Computed values

Crystal, Space group, Case, Functional, Remark, Result
Ta2Nb2CrN5(110) surface, I4mm, thickness t = 4.3 Å, r2SCAN+rVV10, not the ground state, average DOS within approximately ±0.2 eV of the Fermi level 0.468 states/eV per atom; spin polarization P close to the Fermi level 8.45 %; maximum local spin moment 2.877 μ_B
ordered VSnS1.5Se2.5, Cm, -, DFT-LDA, -, average DOS within approximately ±0.4 eV of the Fermi level 0.567 states/eV per atom; maximum local spin moment 0.002 μ_B